H₂O₂-mediated Sn–O bond scission in the SnO₂ model cluster Sn(OH)₂F-OSn(OH)₃ in water without cleavage of the etchant's O–O bond, pathway with the entering group first bound to the metal, at 1 M etchant with 3 more explicit waters by PBE0-D3(BJ)/SMD//B3LYP-D4 (remark: this method missed its lab check; the metal has fewer neighbors than in many solids, so may react far more easily than its film; the metal may hold too few waters; ωB97M-V's barriers on metals are below measured ones; forms with a further bridge, which can be much lower, were left out) => Gibbs energy barrier at 25 °C (largest rise from the reactants or any minimum reached first) 44.8 kJ/mol, log10 of the Eyring rate per bond in s⁻¹ (25 °C, 1 mol/L of etchant) 4.9
HO₂⁻-mediated Si–H bond oxidation of the SiGe model cluster Si(GeH₃)F₂–H in aqueous solution, extra explicit H2O: 3, etchant: 1 mol/L, reaction type: multistep oxidation by PBE0-D3(BJ)/SMD//B3LYP-D4 (remark: this method missed its lab check) => Gibbs energy barrier at 25 °C (largest rise from the reactants or any minimum reached first, even off the path) 55.9 kJ/mol, log10 of the Eyring rate per bond in s⁻¹ (25 °C, 1 mol/L of etchant) 3.0
the aqueous cleavage of the Si-N bond of Si(CH3)(NH2)2-NHSiH3 (a cluster model of SiCN) by HO2⁻ (keeping its O-O bond), 3 further explicit waters, etchant at 1 mol/L, an alternative to the lowest path found, associative path by LC-ωPBE-D3(BJ)/SMD//B3LYP-D4 (remark: this method missed its lab check; ωB97M-V's Si-N barriers are far below those from measured etch rates) => Gibbs energy barrier at 25 °C (largest rise from the reactants or any minimum reached first) 67.2 kJ/mol
cleavage of the Si–N bond of the silicon nitride cluster model Si(NH₂)₃-NH₂ by HF in aqueous solution, no additional explicit waters, 1 M etchant, associative pathway by DLPNO-CCSD(T)/CBS//B3LYP-D4 plus ωB97M-V/SMD solvation (remark: this method missed its lab check; ωB97M-V's Si-N barriers are far below those from measured etch rates) => Gibbs energy barrier at 25 °C (largest rise from the reactants or any minimum reached first) 35.5 kJ/mol, log10 of the Eyring rate per bond in s⁻¹ (25 °C, 1 mol/L of etchant) 6.6